HSE06 gives neutral antisite Mn on the La sublattice in LaMnGe (P4/nmm, tetragonal) (24 atoms/cell) (remark: doubtful: the result may owe much to the strain of another method's geometry) a near-Fermi-level density of states (DOS, window half-width ≈ 0.4 eV) of 0.451 states/eV per atom and a degree of spin polarisation around E$_{F}$ of -43.93 %. HLE16 predicts that a (10$\bar{1}$0)-oriented surface of MgZnSSe (P6$_{3}$mc, hexagonal) (10.4 Å thick film) has a CBM depth below vacuum of 4.1 eV. HISS predicts that La$_{2}$AsSe (I4$_{1}$/amd, tetragonal) has a near-Fermi-level density of states (DOS, window half-width ≈ 0.4 eV) of 0.316 states/eV per atom. LDA gives a (110)-oriented surface of Y$_{2}$PdGa (Fm$\bar{3}$m, cubic) (7.4 Å thick film) a calculated bandgap of 0.0 eV.